Calculated properties

With DD-PBE0, we obtain for Sr₂STe in P4/mmm (with the lattice vectors of Ba₂STe) a calculated energy band gap of 3.40 eV.
Calculations on NaTlSe₂S in Cm with PBEsol yield an avg. NN distance (Se) of 2.274 Å.